First-principles data

| compound | space group | system | theory | remark | result |
|---|---|---|---|---|---|
| LiMgPt4 | P-6 | - | LAK | - | D(E) averaged from about 0.2 eV below to about 0.2 eV above EF 0.429 states/eV per atom |
| SiSeBr2 | C2/m | - | rev-vdW-DF2 | - | D(E) averaged from about 0.2 eV below to about 0.2 eV above EF 0.250 states/eV per atom |
| Ta2NbCN2 | Pm | under uniaxial strain of +0.75% in the [010] direction | DFT (PBE) | - | D(E) averaged from about 0.2 eV below to about 0.2 eV above EF 0.228 states/eV per atom; total energy per atom referenced to zero strain 1.181 meV/atom; σ_uniaxial (tensile > 0) 4.320 GPa |
| TiPt | Pmma | using the TiAu cell parameters | DFT (PBEsol) | - | D(E) averaged from about 0.2 eV below to about 0.2 eV above EF 1.348 states/eV per atom; average vF 2.505 10⁵ m/s |
| TaNbC2 | P-6m2 | - | LAK | - | D(E) averaged from about 0.2 eV below to about 0.2 eV above EF 0.406 states/eV per atom; average vF 6.482 10⁵ m/s |
| NbTiGa6 | C2/m | - | DFT (PBE) | - | D(E) averaged from about 0.2 eV below to about 0.2 eV above EF 0.282 states/eV per atom |
| rock-salt ZrN | Fm-3m | - | LAK | - | D(E) averaged from about 0.2 eV below to about 0.2 eV above EF 0.319 states/eV per atom; average vF 10.55 10⁵ m/s |
| MoPtSi | I4mm | using the MoGeSi cell parameters | DFT (PBEsol) | - | D(E) averaged from about 0.2 eV below to about 0.2 eV above EF 0.846 states/eV per atom; average vF 3.968 10⁵ m/s |
| Pd3Ni3GeSi2 | P-6 | under biaxial strain of +2.4% in the (0001) plane, other dimensions fixed | DFT (PBE) | - | D(E) averaged from about 0.2 eV below to about 0.2 eV above EF 0.256 states/eV per atom |
| Hf2Ti3CN4 | R3m | - | r2SCAN meta-GGA | - | D(E) averaged from about 0.2 eV below to about 0.2 eV above EF 0.361 states/eV per atom |
| TiS2 | P-3m1 | (0001) plane strained biaxially by +1.5% | DFT (PBEsol) | doubtful | D(E) averaged from about 0.2 eV below to about 0.2 eV above EF 0.169 states/eV per atom |
| NaBe2Ge2 | P4/nmm | using the CaBe2Ge2 cell parameters | r2SCAN meta-GGA | - | D(E) averaged from about 0.2 eV below to about 0.2 eV above EF 0.270 states/eV per atom |
| NbZrSnO6 | P3m1 | using the NbZrTiO6 cell parameters | WC | - | D(E) averaged from about 0.2 eV below to about 0.2 eV above EF 0.502 states/eV per atom |
| ZrNb5 | P2/m | - | PBE+SOC | - | D(E) averaged from about 0.2 eV below to about 0.2 eV above EF 1.501 states/eV per atom |
| WReS4 | P-6m2 | at 1.5 GPa | rev-vdW-DF2 | - | D(E) averaged from about 0.2 eV below to about 0.2 eV above EF 0.592 states/eV per atom |
| Pt2IrNiSi4 | Pm | [001] axis strained by +3%, remaining dimensions unchanged | DFT (PBE) | - | D(E) averaged from about 0.2 eV below to about 0.2 eV above EF 0.277 states/eV per atom; total energy per atom referenced to zero strain 11.18 meV/atom; σ_uniaxial (tensile > 0) 8.027 GPa |
| VNbCN | P3m1 | (0001) plane strained biaxially by +1.5% | SCAN | - | D(E) averaged from about 0.2 eV below to about 0.2 eV above EF 0.545 states/eV per atom; average vF 3.505 10⁵ m/s; total energy per atom referenced to zero strain 9.173 meV/atom; mean in-plane stress σ∥ (positive = tensile) 9.738 GPa |
| AgZn | Fd-3m | using the AgCd cell parameters | LDA (VWN) | - | D(E) averaged from about 0.2 eV below to about 0.2 eV above EF 0.284 states/eV per atom; average vF 12.96 10⁵ m/s |
| Ti3Mo3Al4 | Amm2 | [001], [100] shear strain component = +1.12% | r2SCAN meta-GGA | - | D(E) averaged from about 0.2 eV below to about 0.2 eV above EF 0.368 states/eV per atom |
| B2 YAu | Pm-3m | - | DFT (PBE) | - | D(E) averaged from about 0.2 eV below to about 0.2 eV above EF 0.605 states/eV per atom; average vF 6.051 10⁵ m/s |
| TiTaGeSi3 | C2 | - | PBE+SOC | - | D(E) averaged from about 0.2 eV below to about 0.2 eV above EF 0.259 states/eV per atom |
| SnSi3CGe3 | Pm | (001) plane strained biaxially by +2% | DFT (PBEsol) | - | D(E) averaged from about 0.2 eV below to about 0.2 eV above EF 0.159 states/eV per atom; total energy per atom referenced to zero strain 7.193 meV/atom; mean in-plane stress σ∥ (positive = tensile) 2.935 GPa |
| HfZrVTe6 | P3m1 | - | DFT-LDA | - | D(E) averaged from about 0.2 eV below to about 0.2 eV above EF 0.500 states/eV per atom; spin polarization near EF 35.57 %; maximum spin magnetic moment on a single atom 1.175 μB |
| InPbTe | R-3m | at 6 GPa | DFT-LDA | doubtful: it relaxed to a cell whose proportions differ from the given one's by over 8% | D(E) averaged from about 0.2 eV below to about 0.2 eV above EF 0.137 states/eV per atom |
| ReWS3Te | P3m1 | - | r2SCAN+rVV10 | - | D(E) averaged from about 0.2 eV below to about 0.2 eV above EF 0.388 states/eV per atom |
| InBNAs | R3m | - | DFT (PBE) | - | D(E) averaged from about 0.2 eV below to about 0.2 eV above EF 0.036 states/eV per atom |
| Pb3Si | R3m | - | DFT (PBE) | - | D(E) averaged from about 0.2 eV below to about 0.2 eV above EF 0.296 states/eV per atom |
| HfMoN2 | P3m1 | - | PW91 | - | D(E) averaged from about 0.2 eV below to about 0.2 eV above EF 0.488 states/eV per atom |
| KFe2Se2 | I4/mmm | at a pressure of 1.5 GPa | RPBE | doubtful | D(E) averaged from about 0.2 eV below to about 0.2 eV above EF 0.572 states/eV per atom |
| As2P5Br3 | Cm | using the As2P5Cl3 cell parameters | r2SCAN+rVV10 | doubtful | D(E) averaged from about 0.2 eV below to about 0.2 eV above EF 0.258 states/eV per atom |
| PtHgIn | P3m1 | (0001) plane strained biaxially by -3.6% | DFT (PBEsol) | - | D(E) averaged from about 0.2 eV below to about 0.2 eV above EF 0.405 states/eV per atom; mean in-plane stress σ∥ (positive = tensile) -2.921 GPa |
| ZrMoN2 | R-3m | (0001) plane strained biaxially by +1.5% | WC | - | D(E) averaged from about 0.2 eV below to about 0.2 eV above EF 0.575 states/eV per atom |